First-principles data

Compound	Space group	System	Functional	Remark	Result
zinc-blende SiGe	F-43m	-	GFN1-xTB (tight binding)	-	G_VRH 39.11 GPa; VRH Young's modulus 100.2 GPa; relative energy E_rel (reference: R-3m structure) 3.89 meV per atom
Ga2NP	P3m1	-3.6% (0001) biaxial strain, out-of-plane dimension fixed	GGA-PBEsol	-	calculated bandgap 0.00 eV
Ga4NP2As	Amm2	at 8 GPa	GGA-PBE	-	average DOS within approximately ±0.2 eV of the Fermi level 0.082 states/eV per atom
Ca2BiNbO6	I4/m	-	GGA-PBE	doubtful: it includes the strain energy of another functional's geometry	enthalpy of formation -2.34 eV/atom